Relaxed structures from a DFT study of MoCl4 adsorbed on Mo(321) precovered with 5.4 Al per nm²

They can include metastable forms and reference structures, such as a clean host or a free molecule. Learned potentials proposed many of the starting structures, and made any amorphous part.

A slab (Al6Cl4Mo67), relaxed in rev-vdW-DF2 with the first 30 atoms held:
77
Lattice="9.9571 0 0 -1.9914 11.1768 0 0 0 25" pbc="T T F"
Mo 0 0 6
Mo 7.966 1.863 6
Mo 5.974 3.726 6
Mo 3.983 5.588 6
Mo 1.991 7.451 6
Mo 0 9.314 6
Mo 2.987 0.532 6.841
Mo 0.996 2.395 6.841
Mo 8.961 4.258 6.841
Mo 6.97 6.121 6.841
Mo 4.978 7.983 6.841
Mo 2.987 9.846 6.841
Mo 5.974 1.065 7.683
Mo 3.983 2.927 7.683
Mo 1.991 4.79 7.683
Mo 0 6.653 7.683
Mo 7.966 8.516 7.683
Mo 5.974 10.379 7.683
Mo 8.961 1.597 8.525
Mo 6.97 3.46 8.525
Mo 4.978 5.322 8.525
Mo 2.987 7.185 8.525
Mo 0.996 9.048 8.525
Mo -0.996 10.911 8.525
Mo 3.983 0.266 9.366
Mo 1.991 2.129 9.366
Mo 0 3.992 9.366
Mo 7.966 5.854 9.366
Mo 5.974 7.717 9.366
Mo 3.983 9.58 9.366
Mo 6.974 0.797 10.195
Mo 4.971 2.657 10.198
Mo 2.984 4.524 10.189
Mo 0.997 6.385 10.203
Mo -0.99 8.251 10.208
Mo 6.986 10.117 10.203
Mo 8.003 3.182 11.028
Mo 0.045 1.344 11.082
Mo 6.027 5.05 11.059
Mo 4.036 6.914 11.051
Mo 2.039 8.776 11.055
Mo 0.053 10.643 11.067
Mo 3.007 1.855 11.928
Mo 1.017 3.708 11.911
Mo -0.954 5.526 11.915
Mo 7.017 7.415 11.897
Mo 5.021 9.273 11.893
Mo 3.013 11.157 11.9
Mo 3.955 4.28 12.636
Mo 7.942 0.547 12.662
Mo 5.974 2.415 12.685
Mo 1.987 6.123 12.672
Mo -0.015 7.985 12.682
Mo 7.951 9.86 12.697
Mo 7.006 4.767 13.548
Mo 1.057 1.05 13.589
Mo 5.026 6.638 13.577
Mo 3.037 8.496 13.567
Mo 1.056 10.365 13.582
Mo 8.979 2.896 13.711
Mo 4.087 1.636 14.309
Mo 8.028 7.181 14.297
Mo 6.032 9.021 14.281
Mo 4.057 10.92 14.28
Mo 2.083 3.492 14.439
Mo 0.08 5.32 14.412
Al 4.824 4.234 15.122
Al -1.069 9.67 15.15
Al 8.721 0.325 15.167
Al 2.885 6.091 15.169
Al 0.917 7.91 15.154
Al 6.711 2.267 15.284
Mo -0.446 2.915 16.172
Cl -0.723 5.256 16.734
Cl 1.882 2.933 16.825
Cl 9.715 0.61 17.217
Cl 7.334 2.833 17.427

A slab (Al6Cl4Mo67), relaxed in rev-vdW-DF2 with the first 30 atoms held:
77
Lattice="9.9571 0 0 -1.9914 11.1768 0 0 0 25" pbc="T T F"
Mo 0 0 6
Mo 7.966 1.863 6
Mo 5.974 3.726 6
Mo 3.983 5.588 6
Mo 1.991 7.451 6
Mo 0 9.314 6
Mo 2.987 0.532 6.841
Mo 0.996 2.395 6.841
Mo 8.961 4.258 6.841
Mo 6.97 6.121 6.841
Mo 4.978 7.983 6.841
Mo 2.987 9.846 6.841
Mo 5.974 1.065 7.683
Mo 3.983 2.927 7.683
Mo 1.991 4.79 7.683
Mo 0 6.653 7.683
Mo 7.966 8.516 7.683
Mo 5.974 10.379 7.683
Mo 8.961 1.597 8.525
Mo 6.97 3.46 8.525
Mo 4.978 5.322 8.525
Mo 2.987 7.185 8.525
Mo 0.996 9.048 8.525
Mo -0.996 10.911 8.525
Mo 3.983 0.266 9.366
Mo 1.991 2.129 9.366
Mo 0 3.992 9.366
Mo 7.966 5.854 9.366
Mo 5.974 7.717 9.366
Mo 3.983 9.58 9.366
Mo 6.986 0.803 10.203
Mo 4.982 2.66 10.195
Mo 2.979 4.519 10.198
Mo 0.993 6.387 10.189
Mo -0.995 8.248 10.203
Mo 6.975 10.114 10.207
Mo 6.012 5.045 11.027
Mo 0.052 1.329 11.067
Mo 8.01 3.207 11.082
Mo 4.035 6.913 11.059
Mo 2.045 8.777 11.051
Mo 0.048 10.639 11.055
Mo 3.013 1.843 11.9
Mo 1.015 3.718 11.928
Mo -0.974 5.571 11.911
Mo 7.011 7.389 11.915
Mo 5.026 9.279 11.897
Mo 3.029 11.136 11.894
Mo 1.963 6.143 12.636
Mo 7.951 0.546 12.696
Mo 5.95 2.41 12.662
Mo 3.983 4.277 12.685
Mo -0.005 7.987 12.671
Mo 7.951 9.848 12.682
Mo 5.014 6.629 13.547
Mo 1.056 1.051 13.582
Mo 9.023 2.914 13.59
Mo 3.035 8.501 13.577
Mo 1.046 10.359 13.566
Mo 6.988 4.758 13.711
Mo 4.059 1.605 14.28
Mo 2.096 3.498 14.309
Mo 6.035 9.044 14.298
Mo 4.042 10.884 14.281
Mo 0.091 5.353 14.441
Mo 8.045 7.184 14.408
Al 2.831 6.096 15.121
Al 8.888 0.357 15.15
Al 6.73 2.188 15.168
Al 0.893 7.954 15.168
Al -1.074 9.774 15.154
Al 4.72 4.129 15.284
Mo 7.514 4.784 16.172
Cl 7.233 7.128 16.727
Cl -0.117 4.808 16.831
Cl 7.725 2.48 17.218
Cl 5.338 4.698 17.427

A slab (Al6Cl4Mo67), relaxed in rev-vdW-DF2 with the first 30 atoms held:
77
Lattice="9.9571 0 0 -1.9914 11.1768 0 0 0 25" pbc="T T F"
Mo 0 0 6
Mo 7.966 1.863 6
Mo 5.974 3.726 6
Mo 3.983 5.588 6
Mo 1.991 7.451 6
Mo 0 9.314 6
Mo 2.987 0.532 6.841
Mo 0.996 2.395 6.841
Mo 8.961 4.258 6.841
Mo 6.97 6.121 6.841
Mo 4.978 7.983 6.841
Mo 2.987 9.846 6.841
Mo 5.974 1.065 7.683
Mo 3.983 2.927 7.683
Mo 1.991 4.79 7.683
Mo 0 6.653 7.683
Mo 7.966 8.516 7.683
Mo 5.974 10.379 7.683
Mo 8.961 1.597 8.525
Mo 6.97 3.46 8.525
Mo 4.978 5.322 8.525
Mo 2.987 7.185 8.525
Mo 0.996 9.048 8.525
Mo -0.996 10.911 8.525
Mo 3.983 0.266 9.366
Mo 1.991 2.129 9.366
Mo 0 3.992 9.366
Mo 7.966 5.854 9.366
Mo 5.974 7.717 9.366
Mo 3.983 9.58 9.366
Mo 6.976 0.8 10.208
Mo 4.995 2.667 10.204
Mo 2.991 4.522 10.196
Mo 0.988 6.382 10.197
Mo -0.999 8.249 10.19
Mo 6.971 10.111 10.202
Mo 4.02 6.907 11.028
Mo 0.048 1.325 11.055
Mo 8.018 3.192 11.067
Mo 6.019 5.07 11.082
Mo 2.043 8.776 11.059
Mo 0.053 10.64 11.051
Mo 3.029 1.822 11.893
Mo 1.022 3.706 11.9
Mo -0.976 5.581 11.928
Mo 6.991 7.434 11.911
Mo 5.02 9.252 11.915
Mo 3.034 11.141 11.896
Mo -0.028 8.005 12.636
Mo 7.952 0.534 12.682
Mo 5.961 2.409 12.698
Mo 3.959 4.273 12.663
Mo 1.991 6.14 12.684
Mo 7.962 9.849 12.671
Mo 3.022 8.492 13.548
Mo 1.045 1.046 13.566
Mo 9.022 2.914 13.582
Mo 7.031 4.779 13.591
Mo 1.044 10.364 13.576
Mo 4.994 6.622 13.711
Mo 4.04 1.57 14.281
Mo 2.066 3.47 14.28
Mo 0.104 5.361 14.31
Mo 4.045 10.909 14.297
Mo 8.056 7.216 14.44
Mo 6.056 9.048 14.409
Al 0.839 7.96 15.121
Al 8.883 0.461 15.154
Al 6.897 2.219 15.15
Al 4.739 4.053 15.166
Al -1.098 9.818 15.168
Al 2.727 5.993 15.282
Mo 5.524 6.644 16.171
Cl 5.246 8.988 16.728
Cl 7.851 6.668 16.828
Cl 5.729 4.342 17.219
Cl 3.347 6.563 17.426

A slab (Al6Cl4Mo67), relaxed in rev-vdW-DF2 with the first 30 atoms held:
77
Lattice="9.9571 0 0 -1.9914 11.1768 0 0 0 25" pbc="T T F"
Mo 0 0 6
Mo 7.966 1.863 6
Mo 5.974 3.726 6
Mo 3.983 5.588 6
Mo 1.991 7.451 6
Mo 0 9.314 6
Mo 2.987 0.532 6.841
Mo 0.996 2.395 6.841
Mo 8.961 4.258 6.841
Mo 6.97 6.121 6.841
Mo 4.978 7.983 6.841
Mo 2.987 9.846 6.841
Mo 5.974 1.065 7.683
Mo 3.983 2.927 7.683
Mo 1.991 4.79 7.683
Mo 0 6.653 7.683
Mo 7.966 8.516 7.683
Mo 5.974 10.379 7.683
Mo 8.961 1.597 8.525
Mo 6.97 3.46 8.525
Mo 4.978 5.322 8.525
Mo 2.987 7.185 8.525
Mo 0.996 9.048 8.525
Mo -0.996 10.911 8.525
Mo 3.983 0.266 9.366
Mo 1.991 2.129 9.366
Mo 0 3.992 9.366
Mo 7.966 5.854 9.366
Mo 5.974 7.717 9.366
Mo 3.983 9.58 9.366
Mo 6.974 0.797 10.195
Mo 4.971 2.657 10.198
Mo 2.984 4.524 10.19
Mo 0.997 6.385 10.203
Mo -0.99 8.251 10.207
Mo 6.986 10.117 10.204
Mo 8.004 3.182 11.028
Mo 0.045 1.344 11.082
Mo 6.026 5.05 11.059
Mo 4.036 6.914 11.051
Mo 2.04 8.776 11.055
Mo 0.053 10.643 11.067
Mo 3.007 1.855 11.928
Mo 1.017 3.708 11.912
Mo -0.954 5.526 11.915
Mo 7.017 7.415 11.897
Mo 5.02 9.273 11.893
Mo 3.013 11.157 11.9
Mo 3.955 4.28 12.636
Mo 7.941 0.547 12.663
Mo 5.974 2.415 12.685
Mo 1.987 6.123 12.671
Mo -0.014 7.985 12.682
Mo 7.951 9.86 12.696
Mo 7.006 4.767 13.548
Mo 1.056 1.051 13.59
Mo 5.027 6.638 13.577
Mo 3.037 8.496 13.566
Mo 1.056 10.365 13.581
Mo 8.979 2.896 13.711
Mo 4.087 1.635 14.309
Mo 8.028 7.181 14.296
Mo 6.032 9.021 14.28
Mo 4.058 10.919 14.28
Mo 2.084 3.491 14.439
Mo 0.082 5.319 14.412
Al 4.824 4.232 15.12
Al -1.069 9.67 15.149
Al 8.722 0.325 15.168
Al 2.885 6.09 15.168
Al 0.917 7.91 15.154
Al 6.713 2.264 15.285
Mo -0.445 2.916 16.173
Cl -0.715 5.258 16.735
Cl 1.883 2.926 16.824
Cl 9.71 0.61 17.22
Cl 7.334 2.838 17.426

A slab (Al6Cl4Mo67), relaxed in rev-vdW-DF2 with the first 30 atoms held:
77
Lattice="9.9571 0 0 -1.9914 11.1768 0 0 0 25" pbc="T T F"
Mo 0 0 6
Mo 7.966 1.863 6
Mo 5.974 3.726 6
Mo 3.983 5.588 6
Mo 1.991 7.451 6
Mo 0 9.314 6
Mo 2.987 0.532 6.841
Mo 0.996 2.395 6.841
Mo 8.961 4.258 6.841
Mo 6.97 6.121 6.841
Mo 4.978 7.983 6.841
Mo 2.987 9.846 6.841
Mo 5.974 1.065 7.683
Mo 3.983 2.927 7.683
Mo 1.991 4.79 7.683
Mo 0 6.653 7.683
Mo 7.966 8.516 7.683
Mo 5.974 10.379 7.683
Mo 8.961 1.597 8.525
Mo 6.97 3.46 8.525
Mo 4.978 5.322 8.525
Mo 2.987 7.185 8.525
Mo 0.996 9.048 8.525
Mo -0.996 10.911 8.525
Mo 3.983 0.266 9.366
Mo 1.991 2.129 9.366
Mo 0 3.992 9.366
Mo 7.966 5.854 9.366
Mo 5.974 7.717 9.366
Mo 3.983 9.58 9.366
Mo 6.974 0.797 10.195
Mo 4.971 2.657 10.198
Mo 2.985 4.524 10.19
Mo 0.997 6.385 10.202
Mo -0.99 8.251 10.208
Mo 6.986 10.118 10.203
Mo 8.003 3.182 11.027
Mo 0.045 1.344 11.082
Mo 6.026 5.051 11.059
Mo 4.036 6.914 11.051
Mo 2.04 8.777 11.054
Mo 0.053 10.643 11.067
Mo 3.007 1.855 11.928
Mo 1.017 3.709 11.911
Mo -0.954 5.526 11.915
Mo 7.017 7.416 11.897
Mo 5.021 9.273 11.893
Mo 3.014 11.157 11.899
Mo 3.954 4.28 12.636
Mo 7.942 0.548 12.663
Mo 5.975 2.415 12.685
Mo 1.988 6.124 12.671
Mo -0.014 7.986 12.681
Mo 7.952 9.86 12.697
Mo 7.006 4.767 13.547
Mo 1.057 1.052 13.59
Mo 5.027 6.639 13.577
Mo 3.038 8.497 13.567
Mo 1.057 10.366 13.582
Mo 8.979 2.894 13.71
Mo 4.087 1.637 14.309
Mo 8.028 7.184 14.298
Mo 6.033 9.022 14.282
Mo 4.059 10.92 14.281
Mo 2.082 3.491 14.44
Mo 0.08 5.32 14.409
Al 4.823 4.234 15.121
Al -1.069 9.671 15.149
Al 8.722 0.328 15.169
Al 2.884 6.091 15.168
Al 0.918 7.911 15.154
Al 6.71 2.265 15.285
Mo -0.452 2.923 16.172
Cl -0.737 5.266 16.725
Cl 1.874 2.949 16.829
Cl 9.718 0.62 17.218
Cl 7.329 2.837 17.428
